DFT results

When the (11-20) surface of Zn3GeO4 (R3m) (8.5 Å film) is calculated with hybrid DFT (HSE06), the calculated smallest direct gap is 2.190 eV.
When the t-ZrO$_2$ (100) surface (film 3.6 angstroms in thickness) is calculated with HSE06@PBE, the calculated smallest direct gap is 5.488 eV. In experiments on ZrO2 (tetragonal, P42/nmc), the smallest direct gap is 5.87 eV (film, nanostructure, 5 nm layers in Al2O3 nanolaminate, Al2O3 absorption subtracted, optical transmission and reflection).